crystal; space group; system; functional; remark; result; measured
InGaZnO₄ (amorphous, quench rate = 270 K/ps); -; "Zn atom (neighbours O at 1.83, 1.86 and 2.00 Å; nearest metal Ga at 3.02 Å; 4.0 Å from the defect) at an O vacancy (charge +1; the missing O was bonded to 1 Ga and 2 Zn; nearest metals Ga at 1.6 Å, Zn at 2.0 Å, Zn at 2.4 Å, Ga at 2.7 Å and Ga at 2.7 Å)"; HSE06 on r2SCAN geometries; "not checked against measurements; a learned potential made the glass; the isotropic part lacks core polarization; this form is never the stable one in HSE06"; "⁶⁷Zn isotropic hyperfine parameter A_iso 20.4 MHz; ⁶⁷Zn hyperfine tensor eigenvalue closest to zero 19.9 MHz; ⁶⁷Zn hyperfine tensor eigenvalue of second-largest magnitude 20.2 MHz; principal ⁶⁷Zn HFCC (largest in magnitude) 21.1 MHz"; -
CdTe; F-43m; I on Te's site at the coherent twin boundary on (111), a rotation twin, charge +1; HSE06 on r2SCAN geometries; not checked against measurements; dopant segregation energy at the site closest to the fault plane, taken from the side of the polar fault with the lower dopant energy, negative values meaning segregation is favored -0.005 eV; -
breakdown of Ir(PF₃)₃ already adsorbed on Al/Ir-terminated IrAl(110) into Ir(PF₃)₂* and PF₃*; -; -; r2SCAN+rVV10//rev-vdW-DF2; this method puts whole depositions too far uphill; ΔEr (each adsorbed species calculated separately) -1.08 eV; -
w-AlN(0001) capacitor with SrO-terminated SrMoO₃(001) electrodes under short-circuit boundary conditions; -; 8 cation planes thick, cubic perovskite SrMoO3 strained to fit the film, single domain, at the interface that the polarization points away from; r2SCAN+rVV10; "not checked against measurements; an electrode reconstructed; an interface reacted"; "N(film)–Sr(electrode) contacts per unit interface area 22.7 per nm²; shortest N(film)–Sr(electrode) distance 2.55 Å; mean separation of film N and electrode Sr atoms in contact across the interface 2.81 Å; Al(film)–Sr(electrode) contacts per unit interface area 16.0 per nm²; shortest Al(film)–Sr(electrode) distance 2.91 Å; mean separation of film Al and electrode Sr atoms in contact across the interface 3.22 Å"; -
ZrO₂ (polar orthorhombic Pca2₁) doped with Sr on 3.12% of the cation sublattice and charge-balanced by vacancies on 1.56% of O sites; -; (001) film, -3% biaxial strain, Zr₃₁SrO₆₃ SQS cell, homogeneous polarization switching via the tetragonal phase; r²SCAN; not checked against measurements; "transition-state energy for polarization switching, relative to the initial polar state 42.5 meV per formula unit; reaction energy of polarization switching, E_final − E_initial, without dopant rearrangement 33.6 meV per formula unit; spontaneous polarisation along c, taken as half the switched charge 54.6 μC/cm²"; -
hafnium(IV) oxide (HfO₂); P2₁/c, no. 14; monoclinic baddeleyite phase, a < b < c, β = 100°, sheared on the (011) plane in the [-100] direction, other stresses relaxed to zero; r²SCAN; -; shear stress (true) at 17.5% applied shear strain 16.5 GPa; -
bare TiN(100) slab; -; (diethylamino)trimethylsilane adsorbed, supercell area of 1.16 nm²; r2SCAN+rVV10; -; "dipole moment change per cell upon adsorption (positive end outward = positive) 0.36 e Å; work function change upon adsorption -0.57 eV; zero-point energy correction to the adsorption energy 0.05 eV; adsorption entropy from harmonic vibrational frequencies at 250 °C and 1 bar -216 J/(mol K)"; -
gas-phase dissociative attachment (e + SiCl(NH₂)₃ → NH₂ + SiCl(NH₂)₂⁻); -; -; CCSD(T)//ωB97X-D3(BJ); not checked against measurements; reaction threshold energy from thermochemistry at 0 K 3.20 eV; -
zincblende gallium monophosphide; -; gallium self-interstitial, charge +2, spin 1/2, about Td symmetry, nucleus: Ga with 4 P at 2.33 to 2.47 Å and 1 Ga at 2.87 Å, 2.87 Å from the atom with the most spin, mean of 6 alike; HSE06; the isotropic part lacks core polarization; "smallest-magnitude principal value of the ⁶⁹Ga hyperfine tensor 125 MHz; middle principal value of A(⁶⁹Ga) by magnitude 127 MHz; largest-magnitude principal value of the ⁶⁹Ga hyperfine tensor 136 MHz"; -
nickel at the coincidence-lattice interface of copper (111) with the nitrogen-terminated (0001) face of WC-type TaN; -; one solute per 0.66 nm² of interface, lattice-matched at 4:3 surface cells with a 30° twist, mismatch strain of -0.6% and -0.6% taken up by TaN; RPBE; "not checked against measurements; an idealized interface, with no sites tried inside the TaN"; E_seg,min (from a bulk Cu substitutional site, negative if bound) -0.10 eV; -
diamond cubic elemental silicon; Fd-3m, no. 227; substitutional tantalum, most stable configuration of each charge state; r²SCAN; -; "transition level ε(0/−1) measured from the VBM 0.49 eV; pressure coefficient of ε(0/-1) − EV -5 meV/GPa; pressure coefficient of the depth of the (0/-1) charge transition level below the conduction band edge -13 meV/GPa"; Si (Fd-3m): defect level below the conduction band = 0.22 eV (for Ta, acceptor)
the aqueous oxidation of the Ge-H bond of Ge(GeH3)2(SiH3)-H (a cluster model of SiGe) by HO2⁻; -; 3 further explicit waters, etchant at 1 mol/L, one-step oxidation; PBE0-D3(BJ)/SMD//B3LYP-D4; "this method missed its lab check; the change with temperature is unreliable; B3LYP-D4 and ωB97M-V disagree, so the saddle may be misplaced; ωB97M-V's barriers for Ge and SiGe are far above those from measured etch rates"; log10 of the Eyring rate constant per bond (s⁻¹) at 80 °C and 1 M etchant -3.5; -
amorphous mixed oxide of indium, gallium and zinc in the atomic proportions 4:1:1; -; "In atom (bonded to 5 O; 3.24 Å from the defect) at an O vacancy holding two H (charge +2; as one H on metal and a hydroxyl; the missing O was bonded to 2 In, 1 Ga and 1 Zn; nearest metals In at 1.6 Å, Ga at 2.4 Å, In at 2.5 Å, Zn at 2.8 Å and In at 3.7 Å)"; LAK on r2SCAN geometries; "such values missed their lab check, which had only other elements; a learned potential made the glass; the sign means little, as η is near 1"; quadrupole coupling constant C_Q of ¹¹⁵In -211 MHz; -
gas-phase electron-impact dissociative ionization OsS₂ + e⁻ → S⁺ + OsS + 2e⁻; -; -; ωB97M-V//ωB97X-D3(BJ); not checked against measurements; reaction threshold energy from thermochemistry at 0 K 15.01 eV; -
α-cristobalite SiO2(101) with 4.9 single silanols per nm²; -; "reaction O-Sn(NMe2)3* + NH2 → O-Sn(NMe2)2(NMeCH2)* + NH3 (hydrogen abstraction by a radical; following O-H* + Sn(NMe2)4 → O-Sn(NMe2)3* + HNMe2; the grafted Sn is bonded to one O of the surface), 1.63 nm² cell"; r2SCAN+rVV10; -; "transition-state Bader charge of the reacting C atom 0.36 e; transition-state Bader charge of the reacting H atom 0.14 e; transition-state Bader charge of the reacting N atom -0.84 e"; -
zinc-blende GeSi; F-43m; Al on Si's site, ordered model, charge -1, no free-carrier scattering, 1e20 defects/cm³; HSE06 (partly with r2SCAN force constants) + T-matrix and Boltzmann transport; "the same calculation in r2SCAN missed its lab check on dopants that give free carriers; the change in the bonds probably reaches beyond the atoms calculated; the real, disordered material conducts heat much less well"; "lattice thermal conductivity reduction at 300 K 25 %; added lattice thermal resistivity Δ(1/κL) at 300 K 2.5 m K/kW"; -
c-diindium trioxide; -; magnesium substituting for indium adjacent to an oxygen monovacancy, charge state +1, at the In site coordinated by 6 O at 2.13–2.23 Å; r²SCAN; such values missed their lab check, which had only other elements; initial-state shift in In 3d core-electron binding energy (ΔCEBE) from its perfect-crystal value, for a single atom 4.2 Å from the defect center 0.06 eV; -
decomposition of chemisorbed or physisorbed CH₃ to surface-bound CH₂ and H on Al/Ni-terminated NiAl(110); -; -; optB88-vdW//rev-vdW-DF2; the same calculation in rev-vdW-DF2 missed its lab check; activation energy (Ea) relative to the adsorbed reactant state 0.92 eV; -
gaseous Al(NCO)2⁺; -; singlet, cation of: bis(isocyanato)aluminium; ωB97X-D3(BJ); -; "charge on the Al atom from Hirshfeld population analysis (HPA) 1.15 e; Hirshfeld charge on each isocyanato ligand -0.07 e"; -
RuCp2 adsorbed on bare β-Ga2O3(010); -; adsorbed without dissociation, 0.73/nm²; r2SCAN+rVV10; the surface is metastable, as it has a lower form; "adsorption-induced deformation energy of the surface 0.72 eV; deformation energy of the adsorbate 0.42 eV; interaction energy between the distorted adsorbate and distorted surface -2.40 eV; nonlocal vdW term of the adsorption energy -0.60 eV"; -
the gas-phase reaction Hf(CH3O)3Cp + Si(OH)(CH3)(OSiH3)2 → Hf(OSi(CH3)(OSiH3)2)(CH3O)3 + CpH; -; "second reactant: a molecular model of a silanol beside a methyl; surface modeled: a low-k organosilicate"; transition-state theory with Eckart tunneling on PW6B95-D3(BJ)//ωB97X-D3(BJ); "not checked against measurements; another of the model's groups binds in the highest saddle, which may lie too low"; "log₁₀[k∞(100 °C)/(cm³ molec⁻¹ s⁻¹)] -21.8; log₁₀[k∞(200 °C)/(cm³ molec⁻¹ s⁻¹)] -21.1; log₁₀[k∞(300 °C)/(cm³ molec⁻¹ s⁻¹)] -20.6; log₁₀[k∞(400 °C)/(cm³ molec⁻¹ s⁻¹)] -20.3"; -
anatase-type TiO₂ with Hf occupying 1 of the Ti sites in 8 formula units; -; single-domain (101) film, 0% epitaxial strain, P-42m phase, parent anatase axes, T = 0 K, fixed strain; r2SCAN+rVV10 with PBEsol's Born charges and ε∞; this method missed its lab check; "isotropic average of the static dielectric tensor 55.8; static k value in the film thickness direction 65.0; static dielectric tensor component εaa 71.2; static relative permittivity along the b axis 71.2; εc(0) 25.1"; -
an isolated pair of neutral C and Br atoms; -; lowest electronic state found, the interaction energy over the bare nuclei's repulsion; scalar-relativistic r2SCAN; not checked against measurements; "screening function χ at an internuclear separation of 1.5 Å -0.000930; screening function χ at an internuclear separation of 1.6 Å -0.00160"; -
MoI₃* → MoI₂* + I* on Mo(321); -; -; harmonic transition-state theory on rev-vdW-DF2; "this method missed its lab check on barriers; a bond is so stretched that an adsorbate may be little more than its pieces"; "log10(kf/s⁻¹) at 200 °C 11.5; log10(kf/s⁻¹) at 300 °C 11.6; log10(kf/s⁻¹) at 400 °C 11.6"; -
4H-carborundum; P6₃mc, no. 186; carbon self-interstitial adjacent to the oxygen interstitial, 4H polytype, charge -1, spin 1/2, about Cs symmetry, nucleus: O with 1 C at 1.42 Å and 3 Si at 1.93 to 1.94 Å, part of the defect, 2.22 Å from the atom with the most spin; r2SCAN on HSE06 geometries; -; "¹⁷O NQCC -8.33 MHz; net unpaired spin inside the atomic Voronoi polyhedron 0.003 electrons"; -
elementary step Rh(CH₃)Cl₂* + * → RhCl₂* + CH₃* on Rh(111); -; -; rev-vdW-DF2; this method puts whole depositions too far uphill; ΔEr (each adsorbed species calculated separately) -0.20 eV; -
non-crystalline Al₂O₃ with 7.2 surface OH groups per square nanometer; -; "reaction Mo(CO)6 → Mo(CO)5* + CO at a full inhibitor layer of hexafluoroacetylacetone (enol) (bound by Hhfac + OH* → C5HO2F6* + H2O; 2.7 per nm²), less one molecule per cell,, surface cell area 1.11 nm², p = 10 Pa"; transition-state theory on ωB97M-V//r2SCAN+rVV10; "not checked against measurements; an unconfirmed saddle; one patch of a glass that a learned potential made; the slab has a lower form; with estimated vibrations"; "common logarithm of the net per-site reaction rate in s⁻¹ at 150 °C, competition from other reactions ignored -16.7; common logarithm of the net per-site reaction rate in s⁻¹ at 250 °C, competition from other reactions ignored -13.6; common logarithm of the net per-site reaction rate in s⁻¹ at 350 °C, competition from other reactions ignored -11.4"; -
the gas-phase dissociative ionization e⁻ + CrO2Br → CrOBr + O⁺ + 2 e⁻; -; -; ωB97M-V//ωB97X-D3(BJ); not checked against measurements; reaction threshold energy from thermochemistry at 0 K 17.96 eV; -
aqueous ligand substitution [GaF₄(H₂O)₂]⁻ + F⁻ → [GaF₅(H₂O)]²⁻ + H₂O; -; -; r2SCAN-D4/SMD//B3LYP-D4 with 12 explicit outer waters; "the same calculation in ωB97M-V/SMD missed its lab check; the method's mean absolute error on like measurements is 1.9 log units"; log10 of the stability constant at 25 °C -2.7; -
HCl adsorbed on zinc-blende ZnS(110), with one H2S for each top Zn, a third of them split into SH and H; -; coverage 0.82 per nm², reacted: split into Cl (on Zn) and H (on S), 1 Cl-H bond opened; rev-vdW-DF2//r2SCAN+rVV10; "not checked against measurements; the surface is metastable, as it has a lower form; other products may be lower"; adsorption energy of the reacted state relative to the gas-phase molecule (negative if exothermic) -0.51 eV; -
Sc₂Os₅B₄; Pbam, no. 55; structure optimized with r2SCAN, axes chosen so that b > a > c; r²SCAN; -; "ρ₀λ product along a (constant mean free path approximation) 97.7 ×10⁻¹⁶ Ω m²; resistivity–mean free path product for transport along b, constant-λ approximation 38.0 ×10⁻¹⁶ Ω m²; ρ₀λ product along c (constant mean free path approximation) 52.0 ×10⁻¹⁶ Ω m²; ρλ product (constant mean free path, from the direction-averaged conductivity) 53.8 ×10⁻¹⁶ Ω m²"; -
rhombohedral perovskite lanthanum aluminium oxide; -; hydrogen interstitial, in the lowest-energy configuration along its migration path; r²SCAN; "rough, as the host's stress is far from linear; a rival form or path lies close; not checked against measurements"; "relaxation volume at charge +1, Fermi level at the top of the valence band 4.1 Å^3; relaxation volume (charge state +1, electron reservoir at the CBM) 3.2 Å^3"; -